DFT (r2SCAN) run on Sr5Ni2Zn5 (space group C2/m) finished: plasma frequency = 3.26 eV, √⟨v_F²⟩ = 3.95 ×10⁵ m/s, product of electrical resistivity ρ and carrier mean free path λ = 21.0 ×10⁻¹⁶ Ω m², smallest intraband plasma frequency = 2.96 eV, largest principal plasma frequency = 3.49 eV, ρλ product along the best axis = 18.2 ×10⁻¹⁶ Ω m²